Computed values

[r2SCAN] excess argon atom in a-MoN, averaged over cells (remark: not checked against measurements; the glass itself settled at a site, which makes this unsure; a saddle's energy may be too low, if the glass itself settled; a most stable site has a host atom moved to another place, and a lower one may have been missed; leaves out a cell with no converged saddle; a learned potential made the glass): quantum zero-point correction to the diffusion activation energy = 0.02 eV